DFT results

* MnCrB (C2/m): r2SCAN logarithmic derivative of the magnetic moment with respect to volume 3.19, bulk modulus B 171 GPa
* V$_2$Ca$_3$Si$_3$O$_{12}$ (P-1): r²SCAN+U logarithmic derivative of the magnetic moment with respect to volume 0.11, bulk modulus B 156 GPa
* Au$_2$Ni$_3$Sr (P6/mmm): r2SCAN logarithmic derivative of the magnetic moment with respect to volume 2.27, bulk modulus B 109 GPa
* BiSnTi$_6$ (Amm2): r2SCAN logarithmic derivative of the magnetic moment with respect to volume 3.10, bulk modulus B 109 GPa